DFT results

Crystal & Space group & Case & Functional & Remark & net magnetic moment μ [μB per atom] \\
\hline
CoIn2SiO6 & R3 & - & r²SCAN & - & 0.30 \\
monoclinic CuGeF$_4$ & #15 & at 3 GPa & LDA & - & 0.17 \\
α-oxygen (O) & - & +2% uniaxial strain along [010], other dimensions held & HSE06+D3 & doubtful: a reported test of magnetic order or of stability may not show what is said of it & 1.00 \\
MoRuIrO6 & P3m1 & -3.6% biaxial strain in the (0001) plane, other dimensions held & MS1 & - & 0.20 \\